Crystal; Space group; System; Method; Calculated band gap [eV]
CdHg5Se6; C2; -; HSE06@PBE; 1.36
ordered AlTe₀.₅Se₀.₂₅S₀.₂₅; P3m1; +2% uniaxial strain along [1-100], other dimensions held; HSE06@PBE; 1.47